First-principles data

compound  space group  system  functional  result
2H-AgNiO₂  P6₃/mmc  substitutional Cd impurity at the Ag site, 1 in 8  DFT-HSE06  DOS within ~0.4 eV of EF 0.183 states/eV per atom; spin polarisation in the vicinity of the Fermi level 99.72 %; net spin magnetisation per cell 9 μ_B; largest on-site spin moment 1.376 μ_B
Ca2Rh4Sn3Sb  C222  Ga substituting for Sn (4-fold site), 1 in 9  DFT-HSE06  DOS within ~0.4 eV of EF 0.376 states/eV per atom
tetragonal TiTaC₂  P4mm  substitutional W impurity at the Ta site (site 1 of 3), 1 in 12  DFT-HSE06  DOS within ~0.4 eV of EF 0.218 states/eV per atom
tetragonal MgNb₂Ir₃  P4/mmm  -  r2SCAN+SOC  DOS within ~0.4 eV of EF 0.715 states/eV per atom
orthorhombic TaW₃S₂Se₆  Pmm2  neutral vacant W site (site 2 of 3), 24-atom cell  DFT-r2SCAN  DOS within ~0.4 eV of EF 0.259 states/eV per atom
ScInTe2  R3m  Bi substituting for Te (site 1 of 2), 1 in 14  DFT-r2SCAN  DOS within ~0.4 eV of EF 0.141 states/eV per atom
hexagonal Sc₃Hf₂Sb₃  P6₃/mcm  substitutional In impurity at the Sb site, 1 in 12  mBEEF  DOS within ~0.4 eV of EF 0.663 states/eV per atom
monoclinic Ba₃LaS₄  P2/c  -  HISS  DOS within ~0.4 eV of EF 0.255 states/eV per atom